{"compound": "pristine Ir(111)", "system": "surface Ir atom (bonded to 9 Ir, and to Br of the adsorbate; level with the adsorbate-free surface's top heavy atom; one of 3 alike) beside reacted HBr (split into Br (on Ir) and H (on Ir)), surface coverage 0.98 nm⁻²", "method": "r2SCAN ΔSCF on r2SCAN+rVV10 geometries", "remark": "other products may be lower", "Ir 4f7/2 binding energy (referenced to the Fermi level, calibrated to one measured line) [eV]": 60.44, "Ir 4f7/2 core-level shift with respect to the substrate line [eV]": -0.37, "Ir 4f7/2 initial-state shift vs. the substrate line [eV]": -0.37, "final-state contribution to the Ir 4f7/2 core-level shift relative to the substrate peak [eV]": 0.00}